| Crystal | Space group | Case | Functional | Result |
|---|---|---|---|---|
| Y₂Pt₄ZnGa₃ | P4̄m2 | - | DFT-PBEsol | density of states within about 0.2 eV of the Fermi level 0.428 states/eV per atom |
| TaMoRuIr₅ | Pmm2 | - | mBEEF | computed band gap 0.00 eV |
| ZrVS₂Se₂ | P6̄m2 | at the lattice parameters of MoVS₂Se₂ | rMS-RPBEl | net moment 0.16 μB/atom |
| Sc8Te3Se | Amm2 | - | mBEEF | computed band gap 0.00 eV |